Li3AlF6 (trilithium hexafluoroaluminate) (space group R3, #146), element: Li, temperature: 600, vacancies: 2 by PET-MAD, by classical dynamics (remark: an upper limit) → log10 of the Li tracer diffusion coefficient (or its upper bound) at 600 K with 2% Li vacancies, from MD with a universal interatomic potential -6.39 cm²/s, log₁₀ Li-ion conductivity (or upper bound) at 600 K with 2% Li vacancies from MD with a universal interatomic potential -1.12 S/cm